formula & symmetry & theory & abs(E_RPA − E_RPA(half-Heusler)) [meV/atom] \\
\hline
NiRhAs & P4/nmm & derived from the RPA on a second structure type (on r2SCAN's orbitals) & 122 \\